Relaxed structures from a DFT study of an ordered monolayer of the sulfonic acid C10H5F17O3S (R-SO3H → RSO3* + H*, R = 1H,1H,2H,2H-perfluorodecyl, H* on a surface anion) on bare AlN(10-10)

They can include metastable forms, forms that only their symmetry keeps from distorting, and reference structures, such as a clean host or a free molecule. Many lattices were held, and may come from another functional. Learned potentials proposed many of the starting structures, and made any amorphous part.

A slab (16 Al, 10 C, 17 F, 5 H, 16 N, 3 O and 1 S atoms), relaxed in rev-vdW-DF2 with the first 16 atoms held:
68
Lattice="-5.0804 2.9243 0 -0.3952 -5.8486 0 0 0 42" pbc="T T F"
N -4.994 -0.531 1
N -2.256 0.931 1
Al -4.17 -2.074 1.201
Al -1.432 -0.612 1.201
Al -1.557 -3.671 1.763
N -2.452 -1.996 1.84
Al -3.9 0.716 1.763
N -4.794 2.39 1.84
N -1.293 -4.165 3.64
N -3.636 0.221 3.64
Al -0.405 -5.829 3.68
Al -2.747 -1.443 3.68
Al -2.936 -4.384 4.512
Al -0.198 -2.921 4.512
N -3.832 -2.706 4.535
N -1.094 -1.244 4.535
Al -4.108 -2.189 6.35
Al -1.377 -0.718 6.341
N -5.007 -0.513 6.337
N -2.269 0.961 6.333
Al -1.571 -3.65 7.243
N -2.452 -1.971 7.233
Al -3.917 0.748 7.22
N -4.825 2.419 7.239
Al -2.777 -1.48 9.045
N -3.62 0.223 9.017
N -1.301 -4.174 9.097
Al -5.443 -2.9 9.066
Al -3.011 -4.284 9.872
N -3.842 -2.686 9.895
N -1.078 -1.288 9.885
Al -5.24 -0.012 9.885
H -1.24 -1.001 10.861
O -2.512 0.835 11.634
O -4.798 -0.124 11.7
S -3.529 0.115 12.474
O -3.001 -1.074 13.083
H -4.261 2.228 13.194
C -4.014 1.294 13.725
H -1.005 -2.271 13.911
H -3.113 1.453 14.34
C -5.181 0.724 14.535
H -4.93 -0.279 14.915
F -0.736 -0.036 15.317
C -0.418 -1.32 15.729
F -2.742 -1.78 15.79
C -1.615 -1.881 16.566
F -4.397 1.712 16.554
F -1.376 -3.209 16.789
F -1.992 0.157 17.734
F -4.259 -1.363 17.888
C -1.883 -1.188 17.945
C -3.187 -1.692 18.668
F -3.119 -3.049 18.78
F -0.812 -1.425 18.757
F -0.725 -4.211 20.014
F -3.489 0.274 19.976
C -3.422 -1.083 20.097
C -4.732 -1.591 20.804
F -4.658 -2.947 20.943
F -2.359 -1.406 20.89
F -5.116 0.377 22.106
F -2.301 -4.221 22.196
C -4.989 -0.975 22.222
C -1.195 -4.43 22.944
F -3.929 -1.253 23.037
F -0.697 0.1 23.214
F -1.33 -3.758 24.11

A slab (16 Al, 10 C, 17 F, 5 H, 16 N, 3 O and 1 S atoms), relaxed in rev-vdW-DF2 with the first 16 atoms held:
68
Lattice="5.4756 2.9243 0 -2.3426 4.3864 0 0 0 42" pbc="T T F"
N 0.482 2.393 1
N 3.22 3.856 1
Al 1.306 0.851 1.201
Al 4.044 2.313 1.201
Al -1.162 2.178 1.763
Al 1.576 3.64 1.763
N -2.057 3.853 1.84
N 0.681 5.315 1.84
N -0.898 1.683 3.64
N 1.839 3.146 3.64
Al -0.01 0.019 3.68
Al 2.728 1.481 3.68
Al 0.197 2.927 4.512
Al 2.935 4.389 4.512
N -0.699 4.605 4.535
N 2.039 6.067 4.535
Al 1.371 0.737 6.349
Al 4.097 2.204 6.342
N 0.477 2.418 6.336
N 3.199 3.878 6.335
Al -1.174 2.204 7.215
Al 1.558 3.666 7.249
N 0.676 5.349 7.248
N 3.397 6.795 7.222
N -0.891 1.67 9.018
Al -2.288 4.414 9.037
Al 2.68 1.433 9.075
N 1.843 3.138 9.101
Al 2.945 4.421 9.847
Al 0.138 2.981 9.898
N -0.695 4.576 9.882
N 2.043 6.059 9.877
H 1.95 6.316 10.871
O 0.143 2.322 11.71
O 3.361 4.238 11.666
S 4.676 4.324 12.407
O 5.193 3.009 12.693
H -1.207 3.286 13.741
H 2.137 4.934 13.836
C -1.18 2.209 13.949
C 2.961 4.632 14.501
H -0.335 1.961 14.61
H 2.956 3.535 14.597
F 0.373 5.402 15.697
F 2.79 6.606 15.829
C 2.731 5.223 15.878
F 1.218 3.469 16.384
C 1.345 4.83 16.486
F 3.726 4.807 16.732
F 1.079 1.075 17.849
F 3.608 2.226 18.05
C 1.117 5.257 17.98
F -0.411 3.51 18.478
C -0.281 4.862 18.583
F 2.08 4.661 18.739
F -0.488 1.234 20.015
C -0.469 5.259 20.096
F 2.066 2.219 20.215
F 3.355 6.5 20.502
C 0.459 0.521 20.689
F 0.475 4.607 20.833
C 0.304 0.827 22.219
F 3.409 4.213 22.194
F 0.586 2.143 22.442
F 4.032 2.165 22.69
C 4.354 3.472 22.809
F -1.162 4.444 22.926
F 4.37 3.797 24.121

A slab (16 Al, 10 C, 17 F, 5 H, 16 N, 3 O and 1 S atoms), relaxed in rev-vdW-DF2 with the first 16 atoms held:
68
Lattice="-5.0804 2.9243 0 -0.3952 -5.8486 0 0 0 42" pbc="T T F"
N -4.994 -0.531 1
N -2.256 0.931 1
Al -4.17 -2.074 1.201
Al -1.432 -0.612 1.201
Al -1.557 -3.671 1.763
N -2.452 -1.996 1.84
Al -3.9 0.716 1.763
N -4.794 2.39 1.84
N -1.293 -4.165 3.64
N -3.636 0.221 3.64
Al -0.405 -5.829 3.68
Al -2.747 -1.443 3.68
Al -2.936 -4.384 4.512
Al -0.198 -2.921 4.512
N -3.832 -2.706 4.535
N -1.094 -1.244 4.535
Al -4.111 -2.179 6.342
N -5.011 -0.505 6.333
N -2.263 0.952 6.337
Al -1.37 -0.727 6.35
Al -1.568 -3.65 7.244
N -2.472 -1.983 7.234
Al -3.917 0.746 7.22
N -4.801 2.43 7.24
Al -2.698 -1.441 9.047
N -3.645 0.207 9.018
N -1.283 -4.167 9.097
Al -0.037 -0.016 9.066
Al -0.238 -2.809 9.872
N -3.804 -2.746 9.884
N -1.103 -1.229 9.897
Al -2.551 1.423 9.889
H -3.956 -2.449 10.858
O -4.765 -0.391 11.628
O -2.714 1.002 11.706
S -3.619 0.08 12.48
O -2.919 -1.004 13.112
H -5.015 1.845 13.153
C -4.371 1.139 13.705
H -3.126 -3.294 13.932
H -5.005 0.47 14.31
C -3.285 1.822 14.539
H -2.575 1.075 14.929
F -5.197 -2.345 15.305
C -4.285 -3.301 15.726
F -2.768 -1.487 15.881
F -4.589 1.663 16.522
C -3.196 -2.577 16.591
F -2.132 -3.432 16.732
F -4.783 -1.386 17.918
C -3.64 -2.131 18.023
F -2.236 -0.188 18.083
F -3.903 -3.262 18.736
C -2.574 -1.291 18.813
F -1.462 -2.069 18.979
F -3.89 0.27 20.053
C -3.062 -0.801 20.228
F -0.986 0.363 20.448
F -3.759 -1.791 20.847
C -1.88 -0.378 21.167
F -1.255 -1.507 21.617
F -2.916 -4.09 22.008
C -2.336 0.47 22.406
F -3.517 -0.014 22.892
F -0.461 -5.093 23.121
C -1.306 0.473 23.583
F -1.283 -0.721 24.211
F -2.059 -4.426 24.476

A slab (40 Al, 20 C, 34 F, 10 H, 40 N, 6 O and 2 S atoms), relaxed in rev-vdW-DF2 with the first 40 atoms held:
152
Lattice="-13.2937 -1.4621 0 -0.3952 -5.8486 0 0 0 42" pbc="T T F"
N -5.389 -6.379 1
N -13.207 -4.917 1
N -2.651 -4.917 1
N -10.469 -3.455 1
N -7.731 -1.993 1
Al -12.383 -6.46 1.201
Al -9.645 -4.998 1.201
Al -6.907 -3.536 1.201
Al -4.17 -2.074 1.201
Al -1.432 -0.612 1.201
N -10.665 -6.383 1.84
Al -4.295 -5.133 1.763
N -7.927 -4.92 1.84
Al -12.113 -3.671 1.763
Al -1.557 -3.671 1.763
N -5.19 -3.458 1.84
Al -9.376 -2.209 1.763
N -13.008 -1.996 1.84
N -2.452 -1.996 1.84
Al -6.638 -0.747 1.763
N -4.031 -5.627 3.64
N -11.849 -4.165 3.64
N -1.293 -4.165 3.64
N -9.112 -2.703 3.64
N -6.374 -1.241 3.64
Al -10.961 -5.829 3.68
Al -0.405 -5.829 3.68
Al -8.223 -4.367 3.68
Al -5.485 -2.905 3.68
Al -2.747 -1.443 3.68
N -12.045 -7.092 4.535
Al -5.674 -5.846 4.512
N -9.308 -5.63 4.535
Al -2.936 -4.384 4.512
N -6.57 -4.168 4.535
Al -10.754 -2.921 4.512
Al -0.198 -2.921 4.512
N -3.832 -2.706 4.535
Al -8.017 -1.459 4.512
N -1.094 -1.244 4.535
Al -12.32 -6.576 6.349
N -5.403 -6.35 6.349
Al -9.588 -5.105 6.341
N -13.21 -4.897 6.335
N -2.663 -4.889 6.326
N -10.487 -3.431 6.334
N -7.748 -1.983 6.331
Al -1.372 -0.716 6.34
Al -6.843 -3.659 6.356
Al -4.11 -2.183 6.356
N -10.671 -6.344 7.242
Al -4.303 -5.084 7.226
N -7.95 -4.915 7.239
Al -12.123 -3.649 7.244
Al -1.572 -3.637 7.212
N -5.207 -3.42 7.249
Al -9.396 -2.182 7.224
N -13.024 -1.983 7.23
N -2.455 -1.956 7.235
Al -6.662 -0.743 7.228
Al -13.646 -7.288 9.04
N -1.295 -4.18 9.004
N -9.124 -2.722 9.025
Al -10.991 -5.861 9.066
N -4.005 -5.625 9.069
Al -8.182 -4.369 9.053
N -11.837 -4.164 9.1
Al -5.452 -2.936 9.139
Al -2.776 -1.479 9.061
N -6.39 -1.27 9.085
Al -5.729 -5.743 9.716
N -12.055 -7.071 9.9
N -9.288 -5.671 9.902
Al -2.965 -4.274 9.859
N -6.573 -4.188 9.9
Al -0.212 -2.961 9.883
Al -10.799 -2.808 9.884
N -3.818 -2.689 9.917
Al -8.039 -1.506 9.906
N -1.064 -1.28 9.874
H -9.437 -5.344 10.868
H -1.196 -0.987 10.853
O -2.437 -4.802 11.596
O -0.408 -3.386 11.691
O -10.268 -3.255 11.66
O -8.148 -1.992 11.704
H -2.992 -2.13 12.315
S -1.257 -4.384 12.435
H -11.074 -6.584 12.47
S -9.247 -2.586 12.549
F -4.917 -6.061 12.651
O -0.529 -5.515 12.933
H -4.049 -3.249 13.16
C -3.166 -2.608 13.294
C -10.03 -1.143 13.267
H -9.593 -6.296 13.468
O -8.769 -3.468 13.572
C -1.959 -3.419 13.767
F -5.822 -1.552 13.851
C -4.753 -0.705 13.921
F -6.16 -4.424 13.972
H -1.134 -2.779 14.112
F -12.094 -5.111 14.29
H -11.729 -2.023 14.314
C -3.482 -1.523 14.302
F -2.41 -0.65 14.384
C -10.811 -1.463 14.544
H -2.219 -4.136 14.555
C -5.553 -5.31 14.807
C -11.572 -5.998 15.217
H -10.198 -2.048 15.248
F -4.416 -4.725 15.309
F -7.752 -5.874 15.53
F -3.665 -2.036 15.568
F -10.446 -5.393 15.733
F -0.446 -5.232 15.877
C -6.516 -5.561 16.015
F -13.144 -3.807 16.221
F -6.658 -3.173 16.208
C -12.595 -6.142 16.388
F -5.653 -0.749 16.763
C -6.63 -4.306 16.96
C -12.944 -4.802 17.144
F -8.943 -3.763 17.162
F -12.073 -7.019 17.301
F -2.007 -3.749 17.289
F -5.519 -4.282 17.756
F -1.534 -1.113 17.803
F -11.872 -4.467 17.914
C -7.911 -4.302 17.875
C -0.931 -3.404 18.058
F -8.234 -5.581 18.224
C -1.279 -2.043 18.771
F -7.09 -2.298 18.872
F -0.724 -4.371 18.998
F -3.615 -2.515 19.008
C -7.726 -3.465 19.183
F -9.771 -2.194 19.203
F -3.542 -5.653 19.432
F -0.2 -1.642 19.503
C -2.529 -2.102 19.726
C -9.058 -3.092 19.914
F -9.813 -4.197 20.116
F -6.96 -4.175 20.06
C -2.89 -0.733 20.4
F -5.261 -1.072 20.64
F -2.278 -3.009 20.715
F -8.752 -2.546 21.112
F -1.834 -0.312 21.154
C -4.145 -0.767 21.336
F -4.692 -5.385 21.877
F -3.99 -1.662 22.334

A slab (40 Al, 20 C, 34 F, 10 H, 40 N, 6 O and 2 S atoms), relaxed in rev-vdW-DF2 with the first 40 atoms held:
152
Lattice="-1.9475 10.235 0 -7.8182 1.4622 0 0 0 42" pbc="T T F"
N -2.256 0.931 1
N -7.336 3.856 1
N -4.598 5.318 1
N -1.861 6.78 1
N -6.941 9.704 1
Al -6.512 2.313 1.201
Al -3.774 3.775 1.201
Al -1.037 5.237 1.201
Al -6.117 8.161 1.201
Al -3.379 9.623 1.201
Al -1.162 2.178 1.763
N -4.794 2.39 1.84
N -2.057 3.852 1.84
Al -6.243 5.102 1.763
Al -3.505 6.564 1.763
N -7.137 6.777 1.84
N -4.399 8.239 1.84
Al -8.585 9.489 1.763
Al -5.847 10.951 1.763
N -9.48 11.163 1.84
N -0.898 1.683 3.64
N -5.979 4.608 3.64
N -3.241 6.07 3.64
N -8.321 8.994 3.64
N -5.583 10.456 3.64
Al -0.01 0.019 3.68
Al -5.09 2.944 3.68
Al -2.352 4.406 3.68
Al -7.433 7.33 3.68
Al -4.695 8.792 3.68
Al -2.541 1.465 4.512
N -6.175 1.681 4.535
N -3.437 3.143 4.535
Al -7.621 4.389 4.512
Al -4.884 5.851 4.512
N -8.517 6.067 4.535
Al -2.146 7.314 4.512
N -5.78 7.529 4.535
N -3.042 8.991 4.535
Al -7.226 10.238 4.512
N -2.26 0.956 6.342
Al -6.458 2.207 6.34
N -7.349 3.884 6.328
N -4.603 5.345 6.339
N -1.884 6.799 6.337
Al -6.054 8.047 6.344
Al -3.317 9.503 6.349
N -6.956 9.721 6.325
Al -3.71 3.669 6.353
Al -0.983 5.124 6.356
Al -3.919 0.735 7.197
Al -1.171 2.232 7.225
N -4.813 2.405 7.231
Al -6.256 5.138 7.215
N -7.144 6.81 7.231
N -4.417 8.252 7.245
Al -8.61 9.51 7.214
N -9.486 11.195 7.23
N -2.083 3.893 7.265
Al -3.509 6.576 7.274
Al -5.044 2.961 9.037
N -5.969 4.603 9.009
Al -7.486 7.287 9.049
N -8.331 8.984 9.013
N -5.581 10.431 9.038
N -0.871 1.678 9.06
N -3.24 6.072 9.15
Al -4.622 8.784 9.065
Al -2.002 10.209 9.051
Al -2.324 4.389 9.173
Al -2.591 1.568 9.701
N -6.165 1.661 9.847
Al -7.25 10.245 9.806
N -3.448 3.114 9.934
Al -7.642 4.479 9.866
Al -4.92 5.838 9.908
N -8.49 6.057 9.916
Al -2.156 7.406 9.943
N -5.778 7.52 9.883
N -3.036 8.993 9.912
H -6.342 1.926 10.825
H -5.923 7.807 10.861
O -7.054 3.857 11.569
O -7.169 9.781 11.582
O -5.144 5.411 11.714
O -1.523 7.163 11.757
H -4.478 2.863 12.283
S -6.091 4.537 12.502
S -8.31 9.394 12.517
H -7.167 7.398 12.94
C -5.046 3.248 13.151
O -8.8 10.522 13.261
H -5.745 9.56 13.529
H -5.719 2.477 13.562
O -6.738 5.235 13.575
C -7.48 8.235 13.581
H -3.486 4.639 13.741
F -2.451 2.205 13.921
F -4.654 7.281 13.896
C -4.131 3.876 14.205
H -8.22 7.858 14.3
C -6.31 8.959 14.258
C -3.239 2.84 14.859
C -5.326 7.986 14.878
H -4.728 4.362 14.993
H -6.68 9.637 15.04
F -3.674 9.683 14.971
F -1.666 4.541 15.343
F -2.355 7.381 15.316
F -4 1.861 15.474
F -8.188 3.634 15.663
F -5.973 7.071 15.675
C -4.264 8.722 15.748
C -2.32 3.493 15.945
C -3.132 7.821 16.352
C -1.242 2.584 16.625
F -4.941 9.334 16.768
F -9.523 11.133 16.84
F -3.146 3.996 16.915
F -8.096 8.712 16.895
F -3.696 6.739 16.961
F -1.869 1.496 17.164
F -7.739 5.92 17.323
F -6.284 3.441 17.42
C -2.224 8.541 17.409
C -8.269 4.751 17.788
C -8.845 9.147 17.954
F -7.156 10.804 18.151
C -7.098 3.911 18.411
F -3.01 8.882 18.469
F -1.53 6.602 18.611
F -5.386 5.545 18.662
F -1.34 3.565 18.786
F -6.3 8.15 18.882
C -7.884 9.939 18.917
F -7.644 2.854 19.079
C -6.2 4.74 19.404
F -4.659 2.922 19.589
C -6.905 9.03 19.731
F -4.982 10.491 19.666
F -8.618 10.651 19.818
F -6.995 5.519 20.194
C -5.298 3.87 20.339
F -3.264 5.16 20.264
C -5.778 9.796 20.503
F -7.621 8.334 20.66
C -4.197 4.674 21.109
F -5.024 8.882 21.158
F -6.08 3.253 21.269
F -6.316 10.645 21.406
F -4.747 5.703 21.793
F -3.592 3.84 21.984

A slab (40 Al, 20 C, 34 F, 10 H, 40 N, 6 O and 2 S atoms), relaxed in rev-vdW-DF2 with the first 40 atoms held:
152
Lattice="-13.2937 -1.4621 0 -0.3952 -5.8486 0 0 0 42" pbc="T T F"
N -5.389 -6.379 1
N -13.207 -4.917 1
N -2.651 -4.917 1
N -10.469 -3.455 1
N -7.731 -1.993 1
Al -12.383 -6.46 1.201
Al -9.645 -4.998 1.201
Al -6.907 -3.536 1.201
Al -4.17 -2.074 1.201
Al -1.432 -0.612 1.201
N -10.665 -6.383 1.84
Al -4.295 -5.133 1.763
N -7.927 -4.92 1.84
Al -12.113 -3.671 1.763
Al -1.557 -3.671 1.763
N -5.19 -3.458 1.84
Al -9.376 -2.209 1.763
N -13.008 -1.996 1.84
N -2.452 -1.996 1.84
Al -6.638 -0.747 1.763
N -4.031 -5.627 3.64
N -11.849 -4.165 3.64
N -1.293 -4.165 3.64
N -9.112 -2.703 3.64
N -6.374 -1.241 3.64
Al -10.961 -5.829 3.68
Al -0.405 -5.829 3.68
Al -8.223 -4.367 3.68
Al -5.485 -2.905 3.68
Al -2.747 -1.443 3.68
N -12.045 -7.092 4.535
Al -5.674 -5.846 4.512
N -9.308 -5.63 4.535
Al -2.936 -4.384 4.512
N -6.57 -4.168 4.535
Al -10.754 -2.921 4.512
Al -0.198 -2.921 4.512
N -3.832 -2.706 4.535
Al -8.017 -1.459 4.512
N -1.094 -1.244 4.535
N -5.398 -6.36 6.329
Al -9.589 -5.108 6.342
N -13.215 -4.899 6.334
N -2.666 -4.89 6.35
Al -6.85 -3.646 6.349
N -10.483 -3.428 6.332
Al -4.107 -2.188 6.349
N -7.752 -1.974 6.333
Al -1.373 -0.717 6.346
Al -12.316 -6.579 6.351
Al -7.052 -6.569 7.217
N -10.667 -6.36 7.24
Al -4.331 -5.104 7.226
N -7.956 -4.894 7.23
Al -12.122 -3.641 7.223
Al -1.56 -3.64 7.226
N -5.2 -3.43 7.224
Al -9.389 -2.192 7.248
N -13.033 -1.969 7.248
N -2.45 -1.964 7.25
N -11.837 -4.171 9.019
N -6.373 -1.242 9.006
Al -13.632 -7.297 9.078
Al -10.985 -5.874 9.057
N -4.041 -5.647 9.082
Al -8.164 -4.369 9.058
N -1.278 -4.178 9.092
Al -5.483 -2.923 9.078
N -9.12 -2.725 9.094
Al -2.785 -1.472 9.069
Al -3.02 -4.257 9.704
N -12.036 -7.093 9.92
Al -5.759 -5.774 9.882
N -9.284 -5.676 9.88
Al -13.449 -4.385 9.899
N -6.564 -4.156 9.881
Al -10.812 -2.853 9.898
N -3.836 -2.702 9.897
Al -7.981 -1.486 9.887
N -1.085 -1.27 9.906
H -9.421 -5.366 10.852
H -1.212 -1.007 10.896
O -5.776 -6.422 11.639
O -10.718 -3.65 11.643
O -13.026 -4.51 11.687
O -7.606 -1.654 11.698
H -5.78 -3.503 11.958
H -3.693 -2.196 12.187
F -3.358 -4.799 12.392
S -11.869 -4.055 12.539
S -6.371 -1.307 12.497
H -11.101 -6.271 12.551
C -5.596 -2.885 12.86
C -4.115 -2.622 13.114
F -1.929 -3.39 13.334
C -11.392 -5.571 13.353
C -3.235 -3.818 13.394
O -12.231 -3.05 13.495
O -7.083 -6.432 13.694
H -6.15 -3.297 13.719
H -12.339 -5.933 13.786
H -3.968 -1.913 13.943
H -9.346 -5.105 13.988
C -10.322 -5.366 14.427
F -9.362 -1.831 14.387
F -1.81 -0.631 14.354
F -4.622 -5.246 14.682
C -3.464 -4.521 14.774
H -10.617 -4.563 15.124
C -10.154 -6.653 15.223
C -2.313 -5.466 15.27
F -1.141 -4.765 15.321
F -3.649 -3.534 15.703
F -11.359 -7.046 15.769
F -7.292 -2.472 15.829
F -8.15 -5.635 16.086
F -13.322 -2.779 16.159
C -9.136 -6.52 16.42
F -3.335 -0.868 16.735
C -2.131 -0.235 16.696
C -8.066 -2.019 16.86
F -9.055 -2.932 17.109
C -0.992 -1.277 17.121
F -1.552 -2.515 17.22
F -9.823 -5.992 17.48
F -5.985 -3.934 17.521
F -2.554 -5.05 17.587
F -6.134 -1.041 17.838
F -11.884 -4.027 17.964
C -7.148 -1.913 18.128
F -13.305 -7.096 18.349
C -0.31 -0.953 18.488
C -6.502 -3.271 18.595
C -12.623 -3.529 19
F -4.239 -2.615 18.956
F -7.48 -4.042 19.156
F -7.877 -1.419 19.167
F -1.281 -0.802 19.438
F -4.758 -5.379 19.517
F -13.361 -4.54 19.536
C -5.337 -3.065 19.634
F -10.688 -2.219 19.57
C -11.621 -3.039 20.096
C -4.937 -4.362 20.411
F -2.551 -4.021 20.475
F -5.707 -2.121 20.549
F -11 -4.116 20.626
F -12.279 -2.386 21.082
F -5.941 -4.697 21.271
C -3.626 -4.244 21.257
F -3.442 -5.409 21.92
F -3.731 -3.241 22.157

A slab (24 Al, 10 C, 17 F, 5 H, 24 N, 3 O and 1 S atoms), relaxed in rev-vdW-DF2 with the first 24 atoms held:
84
Lattice="-7.8182 1.4622 0 -0.3952 -5.8486 0 0 0 42" pbc="T T F"
N -2.651 -4.917 1
N -7.731 -1.993 1
N -4.993 -0.531 1
Al -6.907 -3.536 1.201
Al -4.17 -2.074 1.201
Al -1.432 -0.612 1.201
Al -1.557 -3.671 1.763
N -5.19 -3.458 1.84
N -2.452 -1.996 1.84
Al -6.638 -0.746 1.763
Al -3.9 0.716 1.763
N -7.532 0.928 1.84
N -1.293 -4.165 3.64
N -6.374 -1.241 3.64
N -3.636 0.221 3.64
Al -0.405 -5.829 3.68
Al -5.485 -2.905 3.68
Al -2.747 -1.443 3.68
Al -2.936 -4.384 4.512
N -6.57 -4.168 4.535
Al -0.198 -2.921 4.512
N -3.832 -2.706 4.535
N -1.094 -1.244 4.535
Al -5.279 0.003 4.512
N -2.667 -4.891 6.331
N -7.744 -1.98 6.33
Al -1.379 -0.718 6.339
N -4.999 -0.499 6.349
Al -6.841 -3.656 6.353
Al -4.111 -2.184 6.355
Al -4.301 -5.085 7.246
Al -1.579 -3.638 7.216
N -5.206 -3.422 7.247
N -2.46 -1.956 7.239
Al -6.651 -0.738 7.223
N -7.554 0.933 7.223
Al -8.184 -4.367 9.023
N -1.299 -4.182 9.012
Al -5.451 -2.936 9.132
Al -2.791 -1.484 9.066
N -6.372 -1.258 9.07
N -3.604 0.228 9.104
Al -5.328 0.102 9.762
Al -2.955 -4.269 9.906
N -6.583 -4.184 9.882
Al -0.208 -2.954 9.859
N -3.824 -2.697 9.919
N -1.076 -1.281 9.873
H -1.266 -0.989 10.842
O -2.303 -4.721 11.682
H -7.491 -4.409 11.735
O -8.025 -1.964 11.653
F -5.402 -0.219 12.247
S -1.34 -3.924 12.524
H -0.101 -1.257 12.769
C -7.288 1.102 12.782
F -5.445 -4.07 13.183
C -5.895 0.709 13.206
O -1.93 -2.873 13.302
C -0.521 -5.098 13.601
H -7.617 -3.01 14.147
F -4.366 -1.801 14.052
H -1.288 -5.457 14.303
C -5.772 0.013 14.602
F -3.407 0.146 14.55
F -6.791 -0.9 14.707
C -4.419 -0.721 14.872
F -5.973 0.978 15.558
F -3.133 -3.299 15.851
F -1.867 -1.46 15.947
C -4.201 -1.221 16.348
C -2.923 -2.123 16.509
F -5.299 -1.944 16.722
F -0.392 -3.242 17.156
F -4.08 -0.143 17.175
F -1.876 -4.78 17.731
C -2.534 -2.496 17.98
C -1.375 -3.556 18.053
F -3.631 -3.016 18.606
F -2.136 -1.377 18.651
C -0.696 -3.673 19.458
F -7.709 -3.298 19.46
F -7.764 -1.121 19.725
F -1.629 -3.819 20.426

A slab (24 Al, 10 C, 17 F, 5 H, 24 N, 3 O and 1 S atoms), relaxed in rev-vdW-DF2 with the first 24 atoms held:
84
Lattice="-7.8182 1.4622 0 -0.3952 -5.8486 0 0 0 42" pbc="T T F"
N -2.651 -4.917 1
N -7.731 -1.993 1
N -4.993 -0.531 1
Al -6.907 -3.536 1.201
Al -4.17 -2.074 1.201
Al -1.432 -0.612 1.201
Al -1.557 -3.671 1.763
N -5.19 -3.458 1.84
N -2.452 -1.996 1.84
Al -6.638 -0.746 1.763
Al -3.9 0.716 1.763
N -7.532 0.928 1.84
N -1.293 -4.165 3.64
N -6.374 -1.241 3.64
N -3.636 0.221 3.64
Al -0.405 -5.829 3.68
Al -5.485 -2.905 3.68
Al -2.747 -1.443 3.68
Al -2.936 -4.384 4.512
N -6.57 -4.168 4.535
Al -0.198 -2.921 4.512
N -3.832 -2.706 4.535
N -1.094 -1.244 4.535
Al -5.279 0.003 4.512
N -2.665 -4.899 6.331
Al -4.115 -2.18 6.343
N -7.74 -1.972 6.331
Al -1.373 -0.728 6.349
N -5.008 -0.502 6.347
Al -6.842 -3.65 6.351
Al -4.298 -5.104 7.233
Al -1.573 -3.643 7.219
N -2.485 -1.973 7.235
Al -6.667 -0.716 7.228
N -7.545 0.955 7.216
N -5.188 -3.426 7.252
N -1.294 -4.162 9.011
Al -5.513 -2.938 9.076
Al -2.685 -1.463 9.067
N -6.368 -1.259 9.081
Al -0.011 -0.002 9.063
N -3.624 0.198 9.1
Al -5.359 0.132 9.725
Al -2.88 -4.416 9.919
N -6.584 -4.164 9.875
N -3.812 -2.757 9.926
Al -0.262 -2.847 9.867
N -1.085 -1.24 9.867
H -3.953 -2.474 10.909
O -8.032 -2.023 11.645
O -2.403 -4.621 11.722
H -7.578 -4.428 11.7
F -5.47 -0.253 12.198
S -1.348 -3.909 12.535
H -0.193 -1.283 12.677
C -7.368 1.063 12.737
F -5.525 -4.114 13.162
C -5.982 0.664 13.165
O -1.877 -2.846 13.343
C -0.599 -5.154 13.581
F -4.415 -1.84 13.999
H -1.401 -5.524 14.236
H -7.704 -3.111 14.184
F -3.495 0.115 14.531
F -6.864 -0.98 14.633
C -5.861 -0.05 14.551
C -4.499 -0.766 14.83
F -6.083 0.898 15.519
F -3.192 -3.336 15.818
F -1.957 -1.479 15.958
C -4.303 -1.28 16.304
C -3.015 -2.162 16.488
F -5.396 -2.026 16.643
F -4.219 -0.208 17.145
F -0.504 -3.284 17.179
F -1.998 -4.821 17.733
C -2.658 -2.537 17.967
C -1.501 -3.597 18.061
F -3.766 -3.057 18.571
F -2.274 -1.419 18.647
C -0.846 -3.717 19.476
F -7.859 -3.341 19.489
F -7.92 -1.165 19.761
F -1.795 -3.868 20.428

A slab (24 Al, 10 C, 17 F, 5 H, 24 N, 3 O and 1 S atoms), relaxed in rev-vdW-DF2 with the first 24 atoms held:
84
Lattice="-7.8182 1.4622 0 -0.3952 -5.8486 0 0 0 42" pbc="T T F"
N -2.651 -4.917 1
N -7.731 -1.993 1
N -4.993 -0.531 1
Al -6.907 -3.536 1.201
Al -4.17 -2.074 1.201
Al -1.432 -0.612 1.201
Al -1.557 -3.671 1.763
N -5.19 -3.458 1.84
N -2.452 -1.996 1.84
Al -6.638 -0.746 1.763
Al -3.9 0.716 1.763
N -7.532 0.928 1.84
N -1.293 -4.165 3.64
N -6.374 -1.241 3.64
N -3.636 0.221 3.64
Al -0.405 -5.829 3.68
Al -5.485 -2.905 3.68
Al -2.747 -1.443 3.68
Al -2.936 -4.384 4.512
N -6.57 -4.168 4.535
Al -0.198 -2.921 4.512
N -3.832 -2.706 4.535
N -1.094 -1.244 4.535
Al -5.279 0.003 4.512
N -2.663 -4.907 6.327
Al -4.113 -2.181 6.341
N -7.742 -1.964 6.348
N -5.007 -0.505 6.327
Al -6.847 -3.645 6.356
Al -1.365 -0.734 6.355
Al -4.312 -5.103 7.217
Al -1.578 -3.667 7.225
N -5.194 -3.421 7.242
N -2.471 -1.992 7.23
Al -6.646 -0.698 7.228
N -7.547 0.967 7.25
Al -2.705 -1.449 9.04
N -3.638 0.2 9.011
N -1.305 -4.191 9.08
Al -5.518 -2.941 9.069
N -6.348 -1.237 9.072
Al -7.793 1.455 9.14
Al -0.257 -2.811 9.716
Al -2.957 -4.429 9.896
N -6.557 -4.15 9.932
N -3.807 -2.75 9.883
N -1.1 -1.256 9.892
Al -5.31 0.112 9.871
H -3.944 -2.454 10.859
O -4.771 -0.422 11.594
O -3.124 -4.875 11.711
H -5.862 -3.759 12.413
S -3.579 -0.037 12.437
O -2.87 -1.184 12.927
F -7.577 -1.739 13.323
C -5.443 -3.73 13.439
H -4.774 -2.861 13.53
C -4.7 -5.026 13.805
F -7.185 1.319 14.014
H -4.988 0.064 14.216
C -6.608 -3.629 14.405
H -3.898 -4.866 14.535
F -1.846 -4.081 14.494
C -7.312 -2.254 14.562
F -6.446 -1.401 15.2
C -0.841 -3.806 15.385
F -1.088 -1.441 15.387
F -6.189 -3.987 15.68
F -3.534 -2.12 15.694
C -1.234 -2.526 16.187
F -0.761 -4.822 16.288
C -2.722 -2.538 16.713
F -3.093 -3.803 17.057
F -4.75 -0.259 17.191
F -0.389 -2.425 17.259
F -2.19 -0.478 17.803
F -5.239 -2.264 18.03
C -2.942 -1.606 17.959
C -4.431 -1.169 18.157
F -2.521 -2.268 19.074
C -4.747 -0.503 19.535
F -6.011 -0.023 19.501
F -3.899 0.524 19.771
F -4.651 -1.396 20.542
